First-principles data

Within a dielectric-dependent hybrid with spin–orbit coupling, BaSnO3/SrZrO3 on PbHfO3(001) is found to have a valence band discontinuity ΔEv (positive if higher in BaSnO₃) of -0.0218 eV, a theoretical Eg(BaSnO₃) of 3.13 eV and a theoretical Eg(SrZrO₃) of 5.93 eV.

Within r2SCAN+rVV10, cubic ZnAl₂O₄(111) with a monoclinic Ta₂O₅(100) overlayer is found to have a shortest interatomic distance across the interface of 1.81 Å.

Ge/In₀.₂₅Al₀.₇₅As₀.₇₅P₀.₂₅ (substrate: Ge(110)) was studied in HSE06 with spin–orbit coupling (remark: this method failed a lab check: barrier for electrons), where its conduction band discontinuity ΔEc (positive if higher in In₀.₂₅Al₀.₇₅As₀.₇₅P₀.₂₅) equals 0.0391 eV.

I-42d CdGeAs2(101) on I-4 ZnIn2Te4(100) was studied in r2SCAN+rVV10, where its ideal work of separation equals 0.451 J/m2, its shortest interatomic distance across the interface equals 2.39 Å and its interfacial dipole equals -0.821 eV.